| crystal | symmetry | case | method | remark | result | measured |
|---|---|---|---|---|---|---|
| cubic perovskite BaFeO3 | - | +2.4% strain along [001], no Poisson relaxation | MACE-MPA-0 (machine-learned potential) | - | energy relative to the unstrained cell 4.204 meV/atom; uniaxial stress, positive in tension 4.105 GPa | - |
| O10P2Pb2U | C2/m, #12 | - | HSE | doubtful: it relaxed to a cell whose proportions differ from the given one's by over 8% | computed smallest direct gap 4.695 eV; hole mass (harmonic mean over directions) 2.787 m_e | - |
| ZrGe | P63/mmc | started as NiAs type | r²SCAN | - | volume 21.5 Å³/atom | - |
| BaBiFSe2 | P4/nmm, #129 | - | HSE | - | computed band gap 1.06 eV | - |
| B19 MoRh | Pmma, #51 | - | vdW-DF-cx | - | computed band gap 0.00 eV | MoRh (phase not stated): band gap = 0 eV (a metal, no gap) |
| Cd4HgS4Te | Cm, #8 | -0.8% isotropic strain within the (001) plane | SevenNet-0+D3(BJ) (machine-learned potential) | - | volume 26.8 Å³/atom | - |
| Br2ClHRb4 | P2/m, #10 | - | GGA-PBEsol | - | shear modulus (Hill average) 7.33 GPa; Young's modulus (Hill average) 18.67 GPa; Poisson's ratio (Hill average) 0.273; longitudinal speed of sound in a polycrystal 2.744 km/s; transverse speed of sound in a polycrystal 1.534 km/s | - |
| F5FeK2 | P4/mmm, #123 | - | r²SCAN | - | computed band gap 2.27 eV | - |
| Cd3S2Se4Zn3 | Pm, #6 | +0.8% isotropic strain within the (001) plane | HSE | - | computed band gap 1.77 eV | - |
| BiGeI6Tl | P312, #149 | - | MS0 | - | mean electron effective mass 0.45 m_e | - |
| FeNi4Pd2Pt | Pmmm, #47 | using the FeCo2PtNi4 cell parameters | HSE | - | density of states within about 0.2 eV of the Fermi level 0.344 states/eV per atom; spin polarisation near the Fermi level -29.09 %; largest spin moment on one atom 3.570 μB | - |
| CuNb2TaW4 | R-3m, #166 | - | MACE-MPA-0 (machine-learned potential) | - | volume 16.4 Å³/atom | - |